Relaxed structures from a DFT study of a Si vacancy near the interface of SiO2 on relaxed Si0.25Ge0.75(001)

They can include metastable forms and reference structures, such as a clean host or a free molecule. Learned potentials proposed many of the starting structures, and made any amorphous part.

A periodic cell (Ge70H4O72Si65, net moment 2 μB), relaxed in r2SCAN:
211
Lattice="11.2212 0 0 0 11.2212 0 0.0683 0.5976 30.4881" pbc="T T T"
O 10.572 5.567 0.115
O 11.13 0.324 0.355
O 3.568 11.123 0.446
Ge 6.667 1.173 0.515
Ge 1.669 7.426 0.491
O 5.367 9.297 0.466
Si 4.795 4.819 0.716
Si 6.682 6.378 0.73
Si 0.965 1.491 0.814
Si 10.078 10.377 0.826
Si 9.634 4.495 0.898
Si 5.879 8.368 1.721
Si 2.754 0.377 1.823
Ge 5.659 2.937 1.942
Ge 2.905 5.813 1.875
Ge 8.339 0.185 2.041
Ge 0.093 8.649 1.965
Ge 11.047 3.037 2.117
Ge 8.308 5.749 2.333
Ge 4.158 1.601 3.339
Ge 1.454 4.41 3.337
Ge 4.293 7.262 3.291
Ge 7.041 9.813 3.329
Ge 1.574 10.026 3.323
Ge 9.859 7.277 3.428
Ge 9.702 1.599 3.526
Ge 7.008 4.189 3.599
Ge 5.574 11.297 4.688
Ge 0.027 0.137 4.76
Si 2.812 3.004 4.775
Ge 5.561 5.743 4.803
Ge 0.031 5.789 4.782
Si 2.908 8.619 4.757
Si 8.47 8.611 4.845
Si 8.428 2.935 5.007
Ge 1.471 7.221 6.137
Ge 6.978 1.467 6.188
Ge 1.413 1.589 6.163
Si 4.17 4.363 6.183
Si 9.864 4.386 6.202
Ge 7.052 7.156 6.164
Si 4.223 9.968 6.164
Si 9.853 9.987 6.189
Ge 2.843 0.159 7.563
Ge 5.593 2.949 7.566
Ge 11.199 2.979 7.616
Ge 8.456 5.732 7.608
Ge 2.815 5.759 7.585
Ge 5.632 8.591 7.558
Ge 11.237 8.593 7.576
Ge 8.45 11.361 7.616
Ge 4.213 1.569 9.027
Ge 7.156 4.186 9.019
Ge 1.422 4.353 9.02
Ge 4.241 7.172 8.978
Ge 9.828 7.184 9.016
Ge 1.426 9.994 8.999
Ge 7.044 9.951 9.02
Ge 9.662 1.712 9.076
Ge 11.175 0.222 10.431
Si 2.843 2.99 10.403
Ge 5.68 5.686 10.393
Ge 11.198 5.725 10.42
Si 2.86 8.588 10.419
Si 8.434 8.578 10.404
Ge 5.68 11.413 10.437
Ge 7.227 1.72 11.663
Si 4.262 9.969 11.749
Si 9.803 9.962 11.747
Ge 1.461 1.611 11.808
Ge 9.731 4.257 11.765
Si 4.223 4.353 11.771
Ge 1.451 7.146 11.757
Ge 7.057 7.152 11.797
Ge 5.709 3.049 13.126
Ge 11.184 8.536 13.086
Ge 2.918 11.377 13.146
Ge 0.031 3 13.243
Ge 2.835 5.712 13.204
Si 8.412 5.722 13.161
Ge 5.596 8.566 13.184
Ge 8.482 11.397 13.155
Ge 1.397 9.951 14.417
Ge 9.826 7.062 14.529
Ge 4.374 1.6 14.555
Ge 9.851 1.588 14.639
Ge 4.148 7.185 14.632
Ge 7.095 9.928 14.559
Ge 1.467 4.342 14.738
Ge 7.018 4.479 14.664
Si 8.519 8.527 15.912
Si 2.672 8.591 15.915
Si 2.916 2.868 16.035
Si 8.439 3.026 15.975
Ge 0.094 11.34 15.955
Ge 5.774 11.363 15.99
Ge 11.243 5.814 16.128
Ge 5.579 5.92 16.137
Ge 3.786 10.367 17.02
Si 2.06 0.857 17.117
Si 10.318 9.505 17.105
Si 7.227 1.556 17.329
Si 0.841 7.832 17.252
Si 4.284 4.3 17.382
Si 7.07 7.396 17.422
Ge 9.908 4.206 17.488
H 10.928 3.165 17.974
O 8.435 0.906 18.273
O 7.75 6.285 18.389
Si 5.567 2.67 18.544
O 3.311 5.084 18.497
O 6.504 8.558 18.455
H 3.99 10.015 18.49
O 9.886 9.929 18.644
O 1.882 0.801 18.779
O 1.041 7.706 18.901
O 4.386 1.61 18.982
Si 8.892 5.511 19.227
Si 9.015 11.085 19.368
Si 2.945 1.589 19.717
O 0.904 5.223 19.655
O 2.289 3.045 19.839
Si 2.395 4.627 19.756
O 9.958 6.62 19.77
O 6.247 3.179 19.925
Si 0.339 6.71 19.969
Si 6.662 9.168 19.951
O 7.709 10.393 20.041
O 9.982 0.617 20.453
O 8.168 4.844 20.526
O 5.215 9.694 20.492
Si 6.722 4.277 20.992
O 5.593 5.436 21.034
O 7.157 8.015 20.998
O 3.194 1.004 21.186
O 2.997 5.119 21.162
O 3.969 7.513 21.267
O 0.682 7.163 21.477
Si 4.233 5.979 21.703
Si 4.423 8.993 21.731
Si 10.564 11.47 21.932
O 3.132 9.832 22.198
O 10.053 9.956 22.154
O 0.953 11.456 22.184
O 6.851 3.516 22.399
Si 2.562 11.347 22.375
Si 6.942 7.993 22.608
O 5.54 8.78 22.916
O 9.907 1.247 23.016
Si 0.518 6.911 23.061
O 6.904 6.477 23.156
O 4.235 5.83 23.314
O 11.036 5.492 23.38
O 8.15 8.681 23.382
Si 9.671 9.15 23.488
O 10.761 8.005 23.714
O 3.101 0.647 23.811
O 1.944 7.005 23.799
Si 6.573 3.062 23.917
O 5.191 2.248 24.068
O 7.721 2.012 24.349
Si 9.333 1.963 24.344
O 9.857 3.467 24.351
Si 3.22 6.306 24.486
Si 10.148 5.005 24.641
Si 7.185 5.933 24.662
O 6.581 4.43 24.81
O 8.787 5.857 24.835
O 9.687 10.086 24.768
Si 4.082 1.388 24.871
O 2.801 5.013 25.344
O 3.941 7.389 25.44
O 9.818 1.231 25.707
O 3.181 2.436 25.698
O 6.537 7.001 25.709
O 4.765 11.588 25.947
O 10.985 5.152 26.009
Si 10.234 10.919 25.996
O 0.627 10.792 26.116
Si 3.218 3.878 26.405
Si 5.198 7.598 26.439
O 5.226 9.164 26.869
O 4.659 4.189 27.064
Si 4.516 10.591 27.216
O 9.587 10.301 27.347
O 2.909 10.439 27.378
Si 1.429 11.036 27.508
O 2.189 3.857 27.626
Si 10.736 5.088 27.595
O 1.333 1.388 27.824
O 5.011 6.713 27.784
O 9.231 5.594 27.944
O 10.944 3.567 28.159
Si 5.24 5.162 28.21
O 6.804 4.761 28.332
O 0.583 6.104 28.282
Si 1.181 2.879 28.398
Si 10.299 9.759 28.695
O 0.638 10.234 28.674
O 5.043 11.171 28.656
O 10.337 8.161 28.878
Si 8.073 5.438 29.06
Si 0.176 7.088 29.509
O 4.52 4.965 29.646
O 7.534 6.836 29.734
H 7.422 2.326 29.761
O 9.488 10.4 29.932
O 1.565 2.854 29.961
O 8.67 4.482 30.247
Si 5.095 11.341 30.293
H 2.742 9.046 30.451

A periodic cell (Ge70H4O72Si65, charge -4), relaxed in r2SCAN:
211
Lattice="11.2212 0 0 0 11.2212 0 0.0683 0.5976 30.4881" pbc="T T T"
O 10.536 5.543 0.067
O 11.137 0.314 0.333
O 5.371 9.29 0.442
O 3.561 11.124 0.426
Ge 6.671 1.181 0.518
Ge 1.662 7.416 0.526
Si 4.793 4.82 0.736
Si 6.674 6.385 0.744
Si 0.967 1.477 0.838
Si 9.62 4.478 0.907
Si 10.082 10.378 0.851
Si 5.874 8.376 1.734
Si 2.761 0.364 1.838
Ge 2.902 5.801 1.906
Ge 5.656 2.936 1.957
Ge 0.083 8.643 1.997
Ge 8.339 0.186 2.056
Ge 11.04 3.031 2.122
Ge 8.301 5.737 2.336
Ge 4.305 7.265 3.303
Ge 7.03 9.819 3.346
Ge 1.58 10.027 3.341
Ge 4.163 1.593 3.356
Ge 1.435 4.4 3.371
Ge 9.848 7.253 3.459
Ge 9.705 1.593 3.554
Ge 7.004 4.185 3.625
Ge 5.599 0.104 4.738
Ge 0.038 0.134 4.791
Si 2.809 2.998 4.786
Ge 5.562 5.747 4.834
Ge 11.226 5.764 4.835
Si 2.911 8.618 4.774
Si 8.463 8.605 4.853
Si 8.428 2.932 5.034
Ge 1.412 1.614 6.188
Si 4.161 4.349 6.2
Ge 1.463 7.218 6.157
Ge 7.071 7.153 6.196
Si 4.227 9.977 6.182
Si 9.834 9.979 6.2
Ge 6.999 1.492 6.276
Si 9.837 4.362 6.282
Ge 2.847 0.168 7.577
Ge 5.625 3.037 7.624
Ge 2.803 5.757 7.602
Ge 5.636 8.602 7.573
Ge 11.229 8.588 7.591
Ge 8.537 0.171 7.664
Ge 11.152 2.898 7.674
Ge 8.371 5.681 7.676
Ge 4.237 1.581 9.03
Ge 1.382 4.345 9.023
Ge 4.219 7.199 9.002
Ge 9.813 7.154 9.016
Ge 1.443 9.98 9.02
Ge 7.052 9.985 9.02
Ge 7.195 4.118 9.25
Ge 9.601 1.753 9.28
Ge 5.633 5.72 10.334
Si 2.837 2.996 10.397
Si 2.86 8.602 10.402
Si 8.431 8.581 10.397
Ge 11.198 11.406 10.367
Ge 5.745 0.264 10.482
Ge 11.128 5.668 10.468
Ge 7.458 1.958 11.421
Ge 9.517 4.076 11.59
Ge 1.426 7.136 11.718
Si 4.276 10.001 11.715
Si 9.811 9.972 11.736
Ge 1.438 1.608 11.789
Si 4.219 4.374 11.761
Ge 7.04 7.144 11.781
Ge 5.753 3.022 13.028
Si 8.441 5.694 13.097
Ge 11.173 8.534 13.063
Ge 2.92 11.398 13.123
Ge 8.431 11.455 13.051
Ge 11.192 3.051 13.157
Ge 2.814 5.715 13.179
Ge 5.604 8.589 13.16
Ge 1.39 9.96 14.385
Ge 4.381 1.657 14.508
Ge 9.788 7.068 14.497
Ge 7.124 9.96 14.513
Ge 9.849 1.58 14.568
Ge 6.995 4.489 14.599
Ge 4.141 7.197 14.596
Ge 1.436 4.322 14.688
Si 8.422 3.021 15.908
Si 8.507 8.542 15.903
Si 2.666 8.598 15.89
Ge 0.083 11.36 15.933
Ge 5.769 11.382 15.94
Si 2.9 2.884 16.016
Ge 11.236 5.827 16.08
Ge 5.576 5.936 16.111
Ge 3.783 10.383 16.988
Si 2.052 0.868 17.091
Si 10.321 9.514 17.078
Si 0.833 7.831 17.22
Si 7.223 1.563 17.285
Si 4.28 4.31 17.349
Ge 9.88 4.219 17.421
Si 7.058 7.405 17.397
H 10.884 3.198 17.988
O 8.41 0.926 18.294
O 7.716 6.327 18.439
Si 5.569 2.684 18.491
O 3.326 5.061 18.534
O 6.491 8.574 18.46
H 3.972 10.033 18.468
O 9.902 9.942 18.645
O 1.879 0.814 18.779
O 1.036 7.691 18.895
O 4.396 1.626 18.982
Si 8.883 5.503 19.181
Si 9.018 11.092 19.342
Si 2.956 1.585 19.695
O 0.906 5.202 19.688
Si 2.4 4.611 19.769
O 9.95 6.594 19.786
O 2.301 3.032 19.927
O 6.226 3.172 19.914
Si 0.33 6.695 19.942
Si 6.673 9.178 19.936
O 7.736 10.386 20.066
O 9.981 0.621 20.457
O 8.173 4.833 20.511
O 5.239 9.714 20.523
Si 6.728 4.267 20.953
O 5.601 5.431 21.049
O 7.154 8.018 21
O 3.221 0.967 21.166
O 2.989 5.133 21.185
O 3.991 7.518 21.284
O 0.668 7.16 21.468
Si 4.24 5.976 21.699
Si 4.445 8.999 21.74
Si 10.577 11.472 21.915
O 3.148 9.822 22.231
O 10.073 9.959 22.168
O 0.967 11.453 22.181
O 6.862 3.514 22.378
Si 2.579 11.343 22.357
Si 6.951 7.992 22.6
O 5.555 8.78 22.938
O 9.936 1.247 23.021
Si 0.516 6.904 23.041
O 6.915 6.477 23.157
O 4.247 5.831 23.32
O 11.028 5.491 23.386
O 8.166 8.669 23.38
Si 9.683 9.147 23.49
O 10.775 8.003 23.722
O 3.104 0.661 23.801
O 1.941 6.99 23.788
Si 6.582 3.061 23.888
O 5.201 2.245 24.054
O 7.726 2.003 24.326
Si 9.339 1.958 24.337
O 9.85 3.468 24.36
Si 3.219 6.301 24.479
Si 10.146 5.007 24.651
Si 7.183 5.929 24.658
O 6.592 4.419 24.797
O 8.785 5.858 24.845
O 9.677 10.077 24.777
Si 4.091 1.39 24.862
O 2.795 5.009 25.339
O 3.928 7.388 25.439
O 9.808 1.224 25.704
O 3.198 2.445 25.691
O 6.523 6.994 25.7
O 4.776 11.591 25.935
O 10.985 5.149 26.014
Si 10.232 10.914 26.001
O 0.626 10.795 26.098
Si 3.223 3.883 26.41
Si 5.187 7.597 26.437
O 5.223 9.168 26.847
O 4.662 4.209 27.055
Si 4.52 10.599 27.217
O 2.909 10.449 27.338
O 9.595 10.303 27.353
Si 1.43 11.044 27.495
O 2.194 3.85 27.626
Si 10.735 5.094 27.609
O 1.33 1.398 27.787
O 5.001 6.72 27.779
O 9.225 5.587 27.933
O 10.95 3.566 28.151
Si 5.244 5.17 28.223
O 6.809 4.776 28.299
O 0.588 6.111 28.272
Si 1.183 2.876 28.411
O 5.041 11.174 28.645
Si 10.31 9.758 28.71
O 0.648 10.24 28.655
O 10.356 8.159 28.85
Si 8.07 5.44 29.069
Si 0.187 7.087 29.526
O 4.524 4.963 29.643
H 7.395 2.292 29.722
O 7.524 6.835 29.721
O 9.501 10.399 29.934
O 1.571 2.829 29.958
O 8.659 4.466 30.231
Si 5.101 11.347 30.309
H 2.714 9.022 30.414

A periodic cell (Ge70H4O72Si65, charge -3, net moment 1 μB), relaxed in r2SCAN:
211
Lattice="11.2212 0 0 0 11.2212 0 0.0683 0.5976 30.4881" pbc="T T T"
O 10.551 5.55 0.074
O 11.136 0.321 0.33
O 5.371 9.291 0.442
O 3.564 11.123 0.426
Ge 6.673 1.18 0.511
Ge 1.67 7.421 0.509
Si 4.799 4.82 0.725
Si 6.681 6.384 0.734
Si 0.968 1.483 0.825
Si 10.085 10.38 0.838
Si 9.628 4.484 0.898
Si 5.878 8.375 1.724
Si 2.76 0.37 1.828
Ge 5.661 2.938 1.947
Ge 2.909 5.808 1.889
Ge 8.342 0.188 2.044
Ge 0.091 8.649 1.98
Ge 11.046 3.036 2.114
Ge 8.308 5.743 2.328
Ge 4.163 1.598 3.343
Ge 1.446 4.408 3.35
Ge 4.303 7.268 3.297
Ge 7.035 9.821 3.332
Ge 1.581 10.03 3.333
Ge 9.855 7.267 3.44
Ge 9.707 1.599 3.539
Ge 7.008 4.192 3.612
Ge 5.588 0.093 4.712
Ge 0.036 0.14 4.778
Si 2.813 3.005 4.772
Ge 0.023 5.783 4.805
Ge 5.565 5.751 4.822
Si 2.912 8.622 4.766
Si 8.468 8.613 4.84
Si 8.431 2.937 5.018
Ge 6.987 1.483 6.229
Ge 1.422 1.609 6.173
Si 4.162 4.356 6.189
Si 9.855 4.383 6.236
Ge 1.469 7.225 6.153
Ge 7.068 7.165 6.178
Si 4.226 9.976 6.178
Si 9.842 9.983 6.192
Ge 2.849 0.171 7.576
Ge 8.494 0.158 7.634
Ge 11.185 2.945 7.632
Ge 5.612 3.005 7.59
Ge 8.411 5.713 7.632
Ge 2.809 5.758 7.598
Ge 5.639 8.602 7.571
Ge 11.228 8.592 7.588
Ge 4.24 1.574 9.035
Ge 1.392 4.359 9.031
Ge 4.24 7.179 8.997
Ge 9.828 7.158 9.022
Ge 1.427 9.998 9.015
Ge 7.044 9.981 9.03
Ge 7.228 4.113 9.125
Ge 9.61 1.77 9.157
Ge 11.169 0.223 10.403
Si 2.841 2.994 10.394
Ge 5.679 5.684 10.359
Si 2.858 8.594 10.413
Si 8.434 8.579 10.394
Ge 5.731 0.248 10.494
Ge 11.13 5.666 10.481
Ge 7.407 1.896 11.509
Ge 9.531 4.064 11.602
Ge 1.429 7.132 11.721
Si 4.27 9.987 11.722
Si 9.793 9.975 11.744
Ge 1.442 1.624 11.803
Si 4.231 4.354 11.765
Ge 7.062 7.137 11.791
Ge 5.739 3.01 13.068
Si 8.458 5.684 13.108
Ge 11.177 8.535 13.065
Ge 2.916 11.388 13.128
Ge 8.427 11.432 13.099
Ge 11.198 3.055 13.18
Ge 2.824 5.71 13.182
Ge 5.603 8.575 13.164
Ge 1.39 9.956 14.392
Ge 4.372 1.636 14.53
Ge 9.799 7.063 14.503
Ge 7.114 9.938 14.538
Ge 9.854 1.58 14.586
Ge 7.008 4.484 14.613
Ge 4.145 7.187 14.604
Ge 1.447 4.32 14.702
Si 8.427 3.016 15.926
Si 8.512 8.527 15.911
Si 2.667 8.591 15.892
Ge 0.085 11.35 15.938
Si 2.901 2.873 16.028
Ge 5.764 11.367 15.96
Ge 11.243 5.822 16.09
Ge 5.58 5.923 16.115
Ge 3.777 10.37 17.003
Si 2.049 0.859 17.102
Si 10.32 9.505 17.086
Si 0.836 7.826 17.227
Si 7.225 1.555 17.296
Ge 9.89 4.213 17.434
Si 4.284 4.299 17.358
Si 7.062 7.395 17.406
H 10.899 3.188 17.982
O 8.419 0.914 18.287
O 7.724 6.311 18.431
Si 5.57 2.672 18.506
O 3.33 5.062 18.527
O 6.492 8.563 18.458
H 3.961 10.012 18.479
O 9.902 9.933 18.646
O 1.876 0.807 18.784
O 1.038 7.691 18.895
O 4.393 1.612 18.981
Si 8.889 5.498 19.192
Si 9.019 11.084 19.348
Si 2.954 1.58 19.701
O 0.91 5.203 19.679
Si 2.403 4.611 19.767
O 9.955 6.592 19.785
O 2.303 3.031 19.908
O 6.226 3.164 19.922
Si 0.335 6.693 19.947
Si 6.67 9.17 19.938
O 7.73 10.382 20.057
O 9.982 0.616 20.456
O 8.174 4.824 20.511
O 5.233 9.707 20.515
Si 6.729 4.263 20.962
O 5.603 5.428 21.045
O 7.155 8.014 20.999
O 3.215 0.97 21.172
O 2.993 5.126 21.181
O 3.988 7.513 21.274
O 0.675 7.157 21.467
Si 4.242 5.974 21.698
Si 4.439 8.993 21.735
Si 10.574 11.467 21.918
O 3.142 9.818 22.222
O 10.071 9.952 22.16
O 0.962 11.451 22.185
O 6.866 3.512 22.385
Si 2.574 11.339 22.362
Si 6.948 7.99 22.6
O 5.55 8.775 22.931
O 9.925 1.24 23.018
Si 0.517 6.901 23.043
O 6.916 6.475 23.154
O 4.248 5.833 23.317
O 11.032 5.484 23.377
O 8.16 8.675 23.378
Si 9.68 9.143 23.486
O 10.767 7.994 23.716
O 3.106 0.651 23.804
O 1.941 6.991 23.79
Si 6.581 3.059 23.895
O 5.199 2.244 24.053
O 7.725 2.004 24.335
Si 9.337 1.956 24.337
O 9.856 3.463 24.358
Si 3.221 6.302 24.478
Si 10.149 5.003 24.643
Si 7.185 5.927 24.657
O 6.588 4.421 24.799
O 8.787 5.852 24.839
O 9.685 10.073 24.771
Si 4.091 1.387 24.861
O 2.803 5.009 25.337
O 3.932 7.39 25.436
O 9.812 1.222 25.703
O 3.197 2.44 25.689
O 6.529 6.994 25.7
O 4.78 11.59 25.935
O 10.99 5.152 26.006
Si 10.236 10.912 25.995
O 0.629 10.793 26.098
Si 3.226 3.88 26.404
Si 5.192 7.597 26.433
O 5.228 9.166 26.85
O 4.667 4.2 27.053
Si 4.523 10.596 27.212
O 9.596 10.299 27.347
O 2.912 10.446 27.341
Si 1.433 11.042 27.492
O 2.197 3.852 27.621
Si 10.74 5.093 27.599
O 1.335 1.396 27.79
O 5.004 6.716 27.776
O 9.232 5.591 27.93
O 10.952 3.567 28.146
Si 5.247 5.167 28.214
O 6.813 4.775 28.3
O 0.592 6.109 28.268
Si 1.186 2.877 28.401
O 5.042 11.174 28.644
Si 10.311 9.758 28.701
O 0.649 10.24 28.656
O 10.357 8.16 28.852
Si 8.076 5.442 29.059
Si 0.191 7.087 29.515
O 4.529 4.962 29.639
H 7.4 2.304 29.724
O 7.531 6.838 29.718
O 9.501 10.4 29.928
O 1.572 2.838 29.952
O 8.666 4.473 30.229
Si 5.101 11.345 30.3
H 2.726 9.03 30.413

A periodic cell (Ge70H4O72Si65, charge -3, net moment 1 μB), relaxed in r2SCAN:
211
Lattice="11.2212 0 0 0 11.2212 0 0.0683 0.5976 30.4881" pbc="T T T"
O 10.48 5.591 0.074
O 11.064 0.348 0.309
O 3.494 11.143 0.415
Ge 6.595 1.214 0.513
Ge 1.609 7.45 0.503
O 5.305 9.317 0.45
Si 4.74 4.844 0.702
Si 6.625 6.404 0.701
Si 0.901 1.504 0.809
Si 10.019 10.403 0.823
Si 9.57 4.507 0.891
Si 5.82 8.388 1.716
Si 2.685 0.391 1.813
Ge 5.577 2.972 1.94
Ge 2.845 5.821 1.862
Ge 8.268 0.209 2.022
Ge 0.019 8.672 1.968
Ge 10.98 3.054 2.1
Ge 8.234 5.761 2.309
Ge 4.076 1.631 3.326
Ge 1.369 4.438 3.328
Ge 4.233 7.283 3.271
Ge 6.968 9.843 3.325
Ge 1.501 10.06 3.315
Ge 9.773 7.29 3.421
Ge 9.614 1.627 3.513
Ge 6.918 4.231 3.597
Ge 5.514 0.134 4.686
Ge 11.15 0.156 4.74
Si 2.835 8.638 4.725
Si 2.713 3.028 4.754
Ge 5.491 5.794 4.814
Ge 11.159 5.808 4.784
Si 8.393 8.626 4.832
Si 8.338 2.977 4.989
Ge 1.277 1.644 6.127
Si 4.072 4.393 6.15
Ge 1.386 7.256 6.122
Si 4.139 10.005 6.118
Ge 6.93 1.505 6.216
Si 9.763 4.41 6.21
Ge 6.991 7.199 6.202
Si 9.757 9.998 6.178
Ge 5.466 2.991 7.524
Ge 5.573 8.706 7.545
Ge 2.664 11.357 7.46
Ge 8.497 0.243 7.627
Ge 11.037 2.952 7.609
Ge 2.73 5.806 7.561
Ge 11.144 8.607 7.578
Ge 8.353 5.726 7.654
Ge 3.995 1.564 8.865
Ge 1.246 4.416 8.928
Ge 4.119 7.317 8.922
Ge 1.299 10.033 9.032
Ge 6.994 10.103 9.004
Ge 6.942 4.209 9.102
Ge 9.734 7.224 9.054
Ge 9.457 1.909 9.247
Si 2.669 3.029 10.235
Ge 5.516 5.855 10.263
Ge 11.072 0.308 10.379
Ge 5.526 0.357 10.362
Si 2.785 8.665 10.393
Si 8.342 8.682 10.419
Ge 11.093 5.725 10.466
Ge 6.167 2.711 11.126
Si 4.218 4.251 11.482
Si 9.669 4.119 11.617
Ge 1.425 7.15 11.724
Si 4.252 10.019 11.707
Ge 1.428 1.641 11.772
Ge 7.005 7.157 11.754
Si 9.679 10.121 11.777
Ge 2.906 5.61 13.113
Ge 8.509 5.664 13.059
Ge 11.143 8.61 13.066
Ge 2.951 11.432 13.113
Ge 11.235 3.084 13.176
Ge 5.619 8.603 13.165
Ge 8.38 0.323 13.414
Ge 6.629 2.278 13.42
Ge 1.458 9.958 14.376
Ge 4.563 1.507 14.547
Ge 9.877 7.049 14.528
Ge 4.204 7.121 14.556
Ge 9.999 1.626 14.715
Ge 1.545 4.277 14.703
Ge 7.221 4.363 14.705
Ge 7.14 9.848 14.661
Si 2.726 8.537 15.853
Si 3.06 2.818 15.98
Si 8.595 8.464 15.963
Ge 0.203 11.327 15.966
Si 8.619 3.026 16.103
Ge 0.124 5.787 16.113
Ge 5.659 5.846 16.068
Ge 5.811 11.241 16.109
Si 2.17 0.816 17.111
Si 10.4 9.493 17.096
Ge 3.809 10.263 17.078
Si 0.907 7.815 17.225
Si 7.295 1.521 17.334
Si 4.355 4.275 17.355
Si 7.138 7.313 17.421
Ge 10.068 4.201 17.583
H 11.103 3.217 18.147
O 8.479 0.881 18.329
O 7.785 6.212 18.44
Si 5.652 2.68 18.531
O 3.352 5.054 18.473
O 6.542 8.468 18.476
H 3.895 9.855 18.551
O 10.009 9.921 18.662
O 1.968 0.819 18.786
O 1.115 7.728 18.9
O 4.472 1.65 19.059
Si 8.981 5.504 19.263
Si 9.094 11.044 19.366
Si 3.007 1.617 19.724
Si 2.442 4.636 19.739
O 0.96 5.258 19.695
O 10.008 6.665 19.801
O 2.318 3.057 19.88
O 6.375 3.201 19.903
Si 6.73 9.115 19.938
Si 0.393 6.753 19.961
O 7.812 10.305 20.048
O 10.035 0.602 20.469
O 5.303 9.691 20.5
O 8.266 4.87 20.605
Si 6.805 4.287 20.988
O 5.66 5.433 21.042
O 7.193 7.973 21.021
O 3.061 5.135 21.143
O 3.23 1.029 21.208
O 4.047 7.517 21.296
O 0.718 7.218 21.483
Si 4.297 5.973 21.697
Si 4.497 9.006 21.73
Si 10.612 11.464 21.937
O 3.199 9.84 22.191
O 10.084 9.958 22.178
O 0.998 11.43 22.205
O 6.877 3.52 22.407
Si 2.611 11.347 22.37
Si 6.978 7.981 22.62
O 5.601 8.81 22.935
O 9.967 1.257 23.02
Si 0.555 6.946 23.056
O 6.892 6.476 23.191
O 4.266 5.798 23.312
O 11.055 5.533 23.377
O 8.21 8.628 23.396
Si 9.708 9.154 23.509
O 3.137 0.637 23.818
O 1.987 7.015 23.783
O 10.831 8.045 23.759
Si 6.605 3.066 23.919
O 5.226 2.247 24.085
O 7.758 2.013 24.339
Si 9.371 1.982 24.331
O 9.877 3.494 24.323
Si 3.251 6.3 24.469
Si 10.167 5.031 24.632
Si 7.199 5.934 24.688
O 6.617 4.422 24.832
O 8.804 5.877 24.83
O 9.663 10.115 24.772
Si 4.103 1.393 24.877
O 2.794 5.022 25.332
O 3.976 7.387 25.414
O 9.856 1.263 25.7
O 3.183 2.448 25.674
O 6.558 6.998 25.744
O 10.991 5.167 26.005
Si 10.236 10.941 25.996
O 4.774 11.599 25.961
O 0.626 10.784 26.101
Si 3.204 3.884 26.395
Si 5.204 7.602 26.446
O 5.222 9.172 26.866
O 4.644 4.201 27.044
Si 4.507 10.598 27.228
O 9.577 10.341 27.341
O 2.897 10.436 27.354
Si 1.42 11.04 27.5
O 2.167 3.856 27.605
Si 10.713 5.096 27.594
O 1.326 1.397 27.786
O 4.976 6.72 27.779
O 9.2 5.592 27.912
O 10.92 3.563 28.122
Si 5.215 5.167 28.208
O 6.78 4.777 28.292
O 0.555 6.105 28.286
Si 1.157 2.881 28.387
Si 10.279 9.776 28.693
O 0.62 10.254 28.663
O 5.014 11.189 28.655
O 10.321 8.175 28.816
Si 8.042 5.454 29.043
Si 0.139 7.106 29.51
O 4.481 4.957 29.623
H 7.311 2.339 29.721
O 7.493 6.854 29.692
O 1.524 2.856 29.942
O 9.451 10.403 29.915
O 8.626 4.485 30.214
Si 5.04 11.371 30.309
H 2.665 9.06 30.409
